DFT results

When KNaPdTe₂ in Cmc2₁ is calculated with r²SCAN+rVV10, the average Bader volume of K is 21.1 Å³, the average Bader volume of Na is 11.2 Å³, the average Bader volume of Pd is 26.2 Å³ and the average Bader volume of Te is 44.8 Å³. When MgRhSi in Pnma is calculated with DFT (r2SCAN), the average Bader volume of Mg is 5.7 Å³, the average Bader volume of Rh is 23.3 Å³ and the average Bader volume of Si is 16.9 Å³. We ran r²SCAN+rVV10 on CaSnSe2 in P4/mmm and found that its average Bader volume of Ca is 14.1 Å³, its average Bader volume of Sn is 23.2 Å³ and its average Bader volume of Se is 34.1 Å³. We ran r²SCAN+U on Sr₃LaV₂O₈ in Amm2 and found that its average Bader volume of Sr is 16.0 Å³, its average Bader volume of La is 18.4 Å³, its average Bader volume of V is 7.1 Å³ and its average Bader volume of O is 13.3 Å³. When Ba₃AuIn₃ in C2/m is calculated with DFT (r2SCAN), the average Bader volume of Ba is 32.6 Å³, the average Bader volume of Au is 32.7 Å³ and the average Bader volume of In is 40.6 Å³. When BaSr₁₂Ca₃ in P4/mmm is calculated with DFT (r2SCAN), the average Bader volume of Ba is 52.1 Å³, the average Bader volume of Sr is 49.0 Å³ and the average Bader volume of Ca is 79.5 Å³. We ran r²SCAN+rVV10 on Na₃I₂Br in Immm and found that its average Bader volume of Na is 10.0 Å³, its average Bader volume of I is 53.6 Å³ and its average Bader volume of Br is 45.1 Å³. We ran DFT (r2SCAN) on SrYNi2As2 in P-3m1 and found that its average Bader volume of Sr is 18.8 Å³, its average Bader volume of Y is 14.9 Å³, its average Bader volume of Ni is 17.1 Å³ and its average Bader volume of As is 25.4 Å³. We ran r²SCAN+rVV10 on HgSb₂ in Cmcm and found that its average Bader volume of Hg is 27.8 Å³ and its average Bader volume of Sb is 28.9 Å³. We ran r²SCAN+rVV10 on C8H9FN6O in P-1 and found that its average Bader volume of C is 7.6 Å³, its average Bader volume of H is 4.3 Å³, its average Bader volume of O is 18.5 Å³, its average Bader volume of N is 15.0 Å³ and its average Bader volume of F is 14.9 Å³. When LiV₃O₈ in P2₁/m is calculated with DFT (r2SCAN), the average Bader volume of Li is 3.4 Å³, the average Bader volume of V is 6.6 Å³ and the average Bader volume of O is 13.9 Å³. When Cs4Th2(P2S6)3 in P-1 is calculated with r²SCAN+rVV10, the average Bader volume of Cs is 38.0 Å³, the average Bader volume of Th is 20.5 Å³, the average Bader volume of P is 10.8 Å³ and the average Bader volume of S is 30.1 Å³. We ran DFT (r2SCAN) on Ni₁₄IrPt in Amm2 and found that its average Bader volume of Ni is 10.6 Å³, its average Bader volume of Ir is 15.4 Å³ and its average Bader volume of Pt is 15.6 Å³. We ran DFT (r2SCAN) on Ta₃Ru₅ in Cmmm and found that its average Bader volume of Ta is 12.7 Å³ and its average Bader volume of Ru is 16.6 Å³. When LaMgRu2Ge2 in P4mm is calculated with DFT (r2SCAN), the average Bader volume of La is 23.6 Å³, the average Bader volume of Mg is 8.5 Å³, the average Bader volume of Ru is 19.9 Å³ and the average Bader volume of Ge is 23.9 Å³. When TaWMoMn in F4̄3m is calculated with DFT (r2SCAN), the average Bader volume of Ta is 14.1 Å³, the average Bader volume of W is 17.0 Å³, the average Bader volume of Mo is 15.9 Å³ and the average Bader volume of Mn is 12.8 Å³.